Calculated properties

Within r2SCAN meta-GGA, F₂Mg (space group I4₁/amd, tetragonal) (T = 300 K) is found to have a median MFP of heat-carrying phonons of 17 nm, a median v_g of heat-carrying phonons of 3.4 km/s and a median τ of heat-carrying phonons of 5.1 ps.